With harmonic transition-state theory on rev-vdW-DF2, we obtain for H2* splitting into 2 H* on Ru(10-15) precovered with 2.4 Me-amd per nm² (1.69 nm² cell, Me-amd: N,N'-dimethylacetamidinate) (remark: this method missed its lab check on clean surfaces' barriers; any barrier to entering the layer is left out) a common logarithm of the reaction probability per surface collision from the gas phase at 300 °C, layer blocking not included of -0.3.

Calculations on MoO2Br2(ads) → MoO2Br(ads) + Br(ads) on Mo(321) at an Al precoverage of 5.4 nm⁻² (1.11 nm² cell) with harmonic transition-state theory on RPBE//rev-vdW-DF2 (remark: may be too fast, as any rise to the separated fragments isn't counted) yield a log10 of the reactive sticking probability at 300 °C of 0.0.

Calculations on the dissociation of adsorbed O2 into 2 O adatoms on Ir(111) at a Cp coverage of 1.2 nm⁻² (1.61 nm² cell) with harmonic transition-state theory on rev-vdW-DF2 (remark: this method missed its lab check on clean surfaces' barriers; any barrier to entering the layer is left out) yield a common logarithm of the reaction probability per surface collision from the gas phase at 300 °C, layer blocking not included of 0.0.